Computed values

amorphous 1:1:4 indium-gallium-zinc oxide, pristine structure; r2SCAN with semicore states (remark: such values missed their lab check; a learned potential made the glass); mean size of the quadrupole coupling C_Q of ⁶⁷Zn, highest of 6 quenched samples: 23.3 MHz; 1σ scatter of the mean quadrupole coupling constant magnitude C_Q of ⁶⁷Zn over 6 quenched samples: 1.7 MHz; mean size of the quadrupole coupling C_Q of ⁷¹Ga, mean over 6 quenched samples: 15.9 MHz; mean size of the quadrupole coupling C_Q of ⁷¹Ga, lowest of 6 quenched samples: 13.3 MHz; mean size of the quadrupole coupling C_Q of ⁷¹Ga, highest of 6 quenched samples: 17.2 MHz; 1σ variation of the mean ⁷¹Ga C_Q magnitude across 6 quenched samples: 1.5 MHz